Simulation summary

ReNbSe$_4$, isolated sheet by DFT-PBEsol → conduction band minimum below the vacuum level 4.08 eV
AgP$_2$BiSe$_6$, isolated sheet by revTPSS (remark: doubtful) → conduction band minimum below the vacuum level 4.13 eV
MgSnSSe, isolated sheet, +2.25% biaxial strain in its plane by hybrid DFT (HSE06) (remark: doubtful) → conduction band minimum below the vacuum level 4.26 eV
CoCrS2Br2, sheet, +1% uniaxial strain along a shortest lattice vector by DFT-PBEsol → conduction band minimum below the vacuum level 5.50 eV
americium oxybromide (AmOBr), isolated sheet, +2.25% biaxial strain in its plane by PBEsol+U → conduction band minimum below the vacuum level 4.88 eV
Sn2SeTe, sheet, +2.4% biaxial strain in its plane by DFT (r2SCAN) → conduction band minimum below the vacuum level 3.56 eV
HfSn$_2$S$_6$, isolated sheet, on the lattice of Sn2PtS6 by DFT-PBEsol → conduction band minimum below the vacuum level 5.53 eV
zinc chloride (ZnCl$_2$), isolated sheet, -0.75% biaxial strain in its plane by DFT (LDA) → conduction band minimum below the vacuum level 3.01 eV
CdSn5O6, sheet by DFT-PBEsol (remark: doubtful) → conduction band minimum below the vacuum level 3.25 eV
Ge$_2$Bi$_2$S$_5$, isolated sheet, on the lattice of Ge2Bi2Se5 by TASK → conduction band minimum below the vacuum level 5.06 eV
ordered GeSe$_{0.5}$Te$_{0.5}$, isolated sheet, +1.5% biaxial strain in its plane by DFT (LDA) (remark: doubtful) → conduction band minimum below the vacuum level 3.89 eV
lanthanum iodide (LaI$_3$), isolated sheet by DFT (r2SCAN) → conduction band minimum below the vacuum level 3.67 eV
antimony trisulfide (Sb$_2$S$_3$), isolated sheet by HSE06@PBE → conduction band minimum below the vacuum level 3.87 eV
Al2TeSe, sheet by hybrid DFT (HSE06) (remark: doubtful) → conduction band minimum below the vacuum level 3.60 eV
Pt$_3$S$_2$Te$_2$Se$_2$, isolated sheet, +2% biaxial strain in its plane by DFT (r2SCAN) → conduction band minimum below the vacuum level 4.39 eV
cadmium chloride (CdCl$_2$), isolated sheet by DFT (LDA) → conduction band minimum below the vacuum level 4.31 eV
ordered W$_{0.5}$Mo$_{0.5}$S$_{1.5}$Te$_{0.5}$, isolated sheet, +0.8% biaxial strain in its plane by HSE06@PBE (remark: doubtful) → conduction band minimum below the vacuum level 4.29 eV
InSiTe$_3$, isolated sheet by DFT (r2SCAN) → conduction band minimum below the vacuum level 4.39 eV
B$_2$NSb, isolated sheet, +1.5% biaxial strain in its plane by DFT (LDA) → conduction band minimum below the vacuum level 4.63 eV
ordered Hf$_{0.8}$Zr$_{0.2}$Se$_2$, isolated sheet, +1.5% biaxial strain in its plane by hybrid DFT (HSE06) → conduction band minimum below the vacuum level 4.79 eV
copper(II) chloride (CuCl$_2$), isolated sheet, -2.4% uniaxial strain in its plane, at right angles to a shortest lattice vector by DFT (r2SCAN) → conduction band minimum below the vacuum level 6.30 eV
GaB$_3$N$_2$P$_2$, isolated sheet, -2% uniaxial strain in its plane, at right angles to a shortest lattice vector by DFT (LDA) (remark: doubtful: the cell may not be fully relaxed) → conduction band minimum below the vacuum level 3.89 eV
GeSSe, isolated sheet by DFT (r2SCAN) (remark: doubtful) → conduction band minimum below the vacuum level 5.90 eV
Sb$_2$SeS$_2$, isolated sheet, +3% biaxial strain in its plane by PBEsol+D3(BJ) → conduction band minimum below the vacuum level 4.57 eV
titanium disulfide (TiS$_2$), isolated sheet, on the lattice of HfS2 by rSCAN → conduction band minimum below the vacuum level 5.84 eV
lead iodide (PbI$_2$), isolated sheet, -1% biaxial strain in its plane by rSCAN → conduction band minimum below the vacuum level 3.77 eV
GeBiSbTe4, sheet by DFT-PBEsol → conduction band minimum below the vacuum level 4.16 eV
Au2BrI, sheet by DFT-PBEsol (remark: doubtful) → conduction band minimum below the vacuum level 5.16 eV
ordered PbS$_{0.5}$Se$_{0.5}$, isolated sheet, -1.6% biaxial strain in its plane by DFT-PBEsol (remark: doubtful) → conduction band minimum below the vacuum level 2.95 eV
B$_2$NP, isolated sheet by DFT-PBEsol → conduction band minimum below the vacuum level 3.82 eV
ScSb$_3$Se$_4$Te$_2$, isolated sheet, +1% uniaxial strain in its plane, at right angles to a shortest lattice vector by LAK (remark: doubtful) → conduction band minimum below the vacuum level 4.58 eV
GST124 (GeSb$_2$Te$_4$), isolated sheet, +1% uniaxial strain along a shortest lattice vector by HSE06@PBE (remark: doubtful) → conduction band minimum below the vacuum level 4.53 eV